First-principles data

crystal  space group  theory  density of states within about 0.2 eV of the Fermi energy [states/eV per atom]  spin polarization around the Fermi energy [%]  maximum atom-resolved spin moment [μ_B]
tetragonal YHfCoGe₂  No. 119  GGA-PBEsol  0.696  15.55  0.238